First-principles data

r²SCAN gives phosphorus at the arsenic position in tetragonal ordered InAs0.5Sb0.5 (I-42d) (1 in 8) a cell parameter a of 6.331 Å, a lattice parameter c of 12.57 Å, a doped-site bond distance d_avg, averaged over the 4 nearest neighbours of 2.592 Å and a ΔV/V (per-atom volumes) of -0.728 %. TM gives the (001) surface plane of cubic PdIn (P213) (7.8 Å film) (remark: doubtful: it includes the strain energy of another functional's geometry) a surface energy σ of 1.27 J/m2. r²SCAN+SOC predicts that a neutral tungsten vacancy (16-fold site) in rhombohedral V9W4 (R-3m) (52-atom cell, V-rich) (remark: doubtful: it includes the strain energy of another functional's geometry) has a ΔE_f of 5.83 eV. HSE06 predicts that Ru substituting for Zn in stannite Cu2ZnSiTe4 (I-42m) (1 in 5) has a total spin moment m_s of the cell of 2 μ_B and a largest on-site spin moment of 1.395 μ_B. HSE06 gives monoclinic Au5Ag6Ga (C2/m) a density of states within about 0.4 eV of the Fermi energy of 0.244 states/eV per atom. optB88-vdW predicts that cadmium at the mercury position (site 2 of 2) in trigonal MgHg2Zn3Te6 (P3m1) (1 in 8) has a calculated max. energy gap near E_F of 0.275 eV and a calculated HOMO-LUMO gap of 0.275 eV. HSE06 predicts that the (10-11) surface plane of trigonal SrMg2P2O8 (P-3) (3.9 Å film) has an E_vac − E_CBM of 2.02 eV. PET-OMAD-S (machine-learned potential) predicts that Li substituting for Ga in Y2CuGa (P4/mmm) (1 in 8) has a substitutional energy of 1.16 eV. HSE06 predicts that the (11-20) surface plane of hexagonal TiVMo2N4 (P-6m2) (7.0 Å film) has a density of states within about 0.2 eV of the Fermi energy of 0.379 states/eV per atom. MVS predicts that a neutral Si-on-Ni antisite (site 1 of 3) in Ca2Ni4AlSi3 (P-4m2) (30-atom cell) has a density of states within about 0.4 eV of the Fermi energy of 0.538 states/eV per atom. PBEsol+SOC predicts that the (10-10) surface plane of hexagonal Fe3As (P63/mmc) (8.7 Å film) has a density of states within about 0.2 eV of the Fermi energy of 0.756 states/eV per atom, a largest on-site spin moment of 2.483 μ_B and a largest absolute orbital contribution to an atom's magnetic moment of 0.060 μ_B. r²SCAN-L predicts that gold at the palladium position in tetragonal Pt9Pd2Sb (P4/mmm) (1 in 8) (remark: doubtful: it includes the strain energy of another functional's geometry) has a substitutional energy of 0.27 eV.